First-principles data

CoNiZn2 [Fm-3m] | PBEsol | unit-cell parameter a 5.667 angstrom | density 9.065 g/cm^3 | mean nearest-neighbour (NN) spacing 2.454 angstrom | minimum nearest-neighbour distance 2.454 angstrom
titanium trialuminide [I4/mmm], gold incorporated on the aluminum sublattice (site 5 of 5), dopant: Au, 2.08% | r2SCAN | unit-cell parameter a 3.857 angstrom | cell parameter along the c axis 33.59 angstrom | average distance from the impurity site to the 12 nearest atoms 2.819 angstrom | change in average atomic volume 0.148 %